With r2SCAN, we obtain for an In atom (bonded to 6 O; 3.70 Å from the defect) at an O vacancy (charge 0; the missing O was bonded to 2 In and 1 Zn; nearest metals In at 1.5 Å, In at 1.9 Å, Zn at 2.1 Å, Zn at 3.6 Å and In at 3.6 Å) in amorphous In-Zn-O with In:Zn = 2:1 (remark: not checked against measurements; a learned potential made the glass; includes a lasting rearrangement of the glass; with the core hole its sign may differ) an initial-state In 1s binding-energy shift (relative to its element's mean in the defect-free film) of 0.26 eV and an initial-state In 1s binding-energy shift (relative to the same atom without the defect) of 0.03 eV.

Calculations on a P atom (bonded to 3 Cl, and to Ti of the surface) of intact adsorbed PCl3 on pristine C54 TiSi₂(001) (adsorbate coverage of 0.64 per nm²) with r2SCAN ΔSCF on r2SCAN+rVV10 geometries (remark: its lab check passed, but had no case like this; the thin slab distorts; the surface is metastable, as it has a lower form; at best metastable, as a reacted form is lower) yield a core-level P 2p3/2 binding energy (from the Fermi level, calibrated to one measured line) of 131.95 eV.

With r2SCAN+rVV10, we obtain for perovskite RbNbO3 (stress-free, space group Amm2, pseudocubic axes a ≤ b ≤ c) (remark: the perovskite cell is probably only metastable; one mode may be slightly unstable) a lattice constant a of 3.987 Å, a lattice constant b of 4.124 Å, a lattice constant c of 4.124 Å and a volume per formula unit of 67.80 Å³.

Calculations on Nb on Zr's site next to a vacancy of O in monoclinic ZrO2 (P21/c) (charge -1, spin 1, on the O site with 4 Zr at a mean 2.21 Å, about C1 symmetry, nucleus: Zr with 6 O at 2.08 to 2.20 Å, 3.31 Å from the atom with the most spin) with PBEsol on HSE06 geometries (remark: hardly checked against measurements for such a metal; the isotropic part lacks core polarization) yield an axial ⁹¹Zr hyperfine coupling b (A∥ = a + 2b) of 1.53 MHz.

With r2SCAN, we obtain for an O atom (bonded to 2 Ga and 1 Zn; 3.27 Å from the defect) at an O vacancy (charge +2; the missing O was bonded to 2 Ga and 1 Zn; nearest metals Zn at 1.8 Å, Ga at 2.0 Å, Ga at 2.4 Å, Ga at 3.0 Å and Zn at 3.2 Å) in amorphous Ga-Zn-O with Ga:Zn = 1:1 (remark: not checked against measurements; a learned potential made the glass; without the cell's charged background, about 0.2 eV higher per unit of positive charge; with the core hole its sign may differ) an initial-state O 1s binding-energy shift (relative to its element's mean in the defect-free film) of 0.60 eV and an initial-state O 1s binding-energy shift (relative to the same atom without the defect) of 0.22 eV.

With r2SCAN+rVV10//rev-vdW-DF2, we obtain for the reaction CHCHCHCHCHCH* + O* → CHCHCHCCHCH* + OH* on Rh(100) (remark: not checked against measurements) a reaction energy (each species adsorbed separately) of -0.09 eV.

Calculations on Pt on Al's site in wurtzite AlN (P63mc) (charge +1, spin 1, about C3v symmetry, nucleus: N with 3 Al at 1.94 Å and 1 Pt at 2.03 Å, 2.03 Å from the atom with the most spin) with r2SCAN on HSE06 geometries (remark: in a test radical the isotropic part was over 25% off the all-electron value) yield an isotropic ¹⁴N hyperfine coupling a of 1.36 MHz and an axial ¹⁴N hyperfine coupling b (A∥ = a + 2b) of -0.98 MHz.

With r2SCAN+rVV10, we obtain for the band of the bend of OH bonded to Zr (mixed with the motion of the slab's own bonds; torsion of OH bonded to Si; one mode per cell) at the reacting site before the step Zr-O-H* + HfCl4 → Zr-O-HfCl3* + HCl (earlier: ZrCl4 binds at O-H and loses Cl as HCl, then H2O replaces the grafted group's Cl with OH, releasing HCl (three times)) on Q³ α-cristobalite SiO₂(101) surface (4.9 SiOH nm⁻²) (supercell cross-section 1.6 nm²) (remark: not checked against measurements; less sure, as it couples to atoms that were held) an infrared intensity (per cell, field normal to the surface) of 0.6 km/mol.

With r2SCAN, we obtain for the S interstitial (Sᵢ) in orthorhombic dinickel silicide (Pnma, #62) (most favorable position, S surrounded by 4 Ni and 2 Si atoms, supplied by H₂S decomposition with H₂ evolution) (remark: not checked against measurements; the small cell strains the interstitial, raising its energy) a solution energy (without zero-point energy) of 4.66 eV and a solution energy (with zero-point energy) of 4.58 eV.

With r2SCAN+rVV10, we obtain for a 3-atom In cluster on Mo(110), with half a layer of O in threefold hollows (2×1) (lowest flat-lying form) a shortest In-In distance within the cluster of 3.04 Å, a shortest distance to a surface O atom of 2.47 Å, a net Bader charge on the cluster of 1.03 e, a net Hirshfeld spin moment on the cluster of 0.0 μB and an adhesion energy against the free cluster frozen in this shape (positive if bound) of 5.74 eV.

With DD-PBE0 on HSE06 geometries, we obtain for Si on B's site next to a vacancy of B in h-BN (P63/mmc) (at the measured lattice, charge -1, spin 1/2, about C1 symmetry, nucleus: N with 2 B at 1.40 Å, with the most spin) an isotropic ¹⁴N hyperfine coupling a of 105 MHz, an axial ¹⁴N hyperfine coupling b (A∥ = a + 2b) of 31.0 MHz, a quadrupole coupling eQVzz/h of ¹⁴N of 2.41 MHz and a net spin on the atom (in its Voronoi cell) of 0.632 electrons.

Calculations on Sb impurity in tetragonal dititanium nitride (P4₂/mnm, #136) (rich limits from the elemental reference phases or the onset of spontaneous vacancy formation, neglecting secondary compound phases) with optB86b-vdW on r2SCAN geometries (remark: the same calculation in r2SCAN missed its lab check; may not be converged with the cell's size; this route is in doubt) yield an equilibrium activation energy of diffusion by Ti vacancies, from its most stable site (Ti-rich) of 4.18 eV and an equilibrium activation energy of diffusion by Ti vacancies, from its most stable site (N-rich) of 2.01 eV.